{"compound": "a-SiO2 with 4.1 F/nm²", "system": "reaction F* + HfCp(NMe2)3 → NMe2* + Hf(C5H5)F(NMe2)2 (HfCp(NMe2)3 = (cyclopentadienyl)tris(dimethylamido)hafnium), 1.45 nm² cell", "method": "r²SCAN+rVV10", "remark": "one patch of a glass that a learned potential made; the slab has a lower form", "Hf–F separation at the saddle point for the bond that forms [Å]": 2.00, "N–Si separation at the saddle point for the bond that forms [Å]": 1.73, "d_TS(F–Si) of the bond cleaved in the reaction [Å]": 2.15, "d_TS(Hf–N) of the bond cleaved in the reaction [Å]": 3.16, "lower bound on the imaginary frequency along the reaction coordinate at the transition state [1/cm]": 39, "ZPE correction to the transition-state energy, relative to the separated reactants [eV]": 0.11}